crystal & space group & case & method & remark & result \\
\hline
cubic VC (vanadium carbide) & Fm$\bar{3}$m & $\mathrm{F_{i}}$ migration, in its equilibrium configuration F kicks out a host C atom and occupies its site & RPBE + harmonic transition-state theory on rescaled r2SCAN geometries and vibrations & not checked against measurements; run without spin, though r2SCAN would give the crystal moments; the small cell strains the saddle, raising its energy; a lower path may have been missed; most of the impurity would be trapped at vacancies, so a measured diffusivity would be lower & log10 of the diffusion coefficient in m²/s at 100 °C -53.6; log10 of the diffusion coefficient in m²/s at 400 °C -32.5; log10 of the diffusion coefficient in m²/s at 800 °C -22.7; diffusion activation energy Q (from the slope of the Arrhenius plot at 400 °C) 3.51 eV; log10 of the diffusion pre-exponential factor D$_0$ (m²/s) at 400 °C -6.2 \\
tetragonal Ta & P4$_2$/mnm & $\mathrm{S_{i}}$ migration, direction of minimum diffusivity, lying in the (001) plane & PBEsol + harmonic transition-state theory on rescaled r2SCAN geometries and vibrations & not checked against measurements & log10 of the diffusion coefficient in m²/s at 100 °C -20.8; log10 of the diffusion coefficient in m²/s at 400 °C -14.1; log10 of the diffusion coefficient in m²/s at 800 °C -11.2; diffusion activation energy Q (from the slope of the Arrhenius plot at 400 °C) 1.10 eV; log10 of the diffusion pre-exponential factor D$_0$ (m²/s) at 400 °C -5.9 \\
tetragonal WSi$_2$ (tungsten silicide) & I4/mmm & $\mathrm{S_{i}}$ migration, slowest axis ∥ [001] & r2SCAN+rVV10 + harmonic transition-state theory on rescaled r2SCAN geometries and vibrations & not checked against measurements; most of the impurity would be trapped at vacancies, so a measured diffusivity would be lower & log10 of the diffusion coefficient in m²/s at 100 °C -30.4; log10 of the diffusion coefficient in m²/s at 400 °C -19.1; log10 of the diffusion coefficient in m²/s at 800 °C -13.9; diffusion activation energy Q (from the slope of the Arrhenius plot at 400 °C) 1.87 eV; log10 of the diffusion pre-exponential factor D$_0$ (m²/s) at 400 °C -5.1 \\
single O atom inserted into amorphous TaB$_2$ & - & mean of per-cell values, not corrected for tunneling & PBEsol + harmonic transition-state theory on rescaled r2SCAN geometries and vibrations & not checked against measurements; a saddle's energy may be too low, if the glass itself settled; a most stable site has a host atom moved to another place, and a lower one may have been missed; one hop may have a higher saddle; an unconverged hop may be higher; for H in metallic glasses such barriers are mostly above the measured ones; a learned potential made the glass; may be off by several orders of magnitude & log10 of the diffusion coefficient in m²/s at 25 °C -57.8; log10 of the diffusion coefficient in m²/s at 100 °C -47.5; log10 of the diffusion coefficient in m²/s at 400 °C -29.4 \\
cubic ZrN (zirconium nitride) & Fm$\bar{3}$m & $\mathrm{S_{i}}$ migration, in its equilibrium configuration S kicks out a host N atom and occupies its site & r2SCAN + harmonic transition-state theory & not checked against measurements; the lowest interstitial has a host atom off its site, which may take a high barrier to reach; in the undisturbed crystal it would dissolve less, bind to vacancies much more strongly and perhaps move faster; the small cell strains the interstitial, raising its energy; the small cell strains the saddle, raising its energy; a lower path may have been missed; most of the impurity would be trapped at vacancies, so a measured diffusivity would be lower & log10 of the diffusion coefficient in m²/s at 100 °C -53.6; log10 of the diffusion coefficient in m²/s at 400 °C -33.0; log10 of the diffusion coefficient in m²/s at 800 °C -23.5; diffusion activation energy Q (from the slope of the Arrhenius plot at 400 °C) 3.42 eV; log10 of the diffusion pre-exponential factor D$_0$ (m²/s) at 400 °C -7.4 \\
hexagonal TaN (tantalum nitride) & P$\bar{6}$m2 & $\mathrm{I_{i}}$ migration, I on the N site with that N atom displaced, slowest direction, along [001] & PBEsol + harmonic transition-state theory on rescaled r2SCAN geometries and vibrations & not checked against measurements; the small cell strains the interstitial, raising its energy; the small cell strains the saddle, raising its energy; one saddle of the network is mostly a move of host atoms, with an assumed prefactor; a lower path may have been missed; most of the impurity would be trapped at vacancies, so a measured diffusivity would be lower & log10 of the diffusion coefficient in m²/s at 100 °C -101.3; log10 of the diffusion coefficient in m²/s at 400 °C -59.3; log10 of the diffusion coefficient in m²/s at 800 °C -39.8; diffusion activation energy Q (from the slope of the Arrhenius plot at 400 °C) 6.98 eV; log10 of the diffusion pre-exponential factor D$_0$ (m²/s) at 400 °C -7.1 \\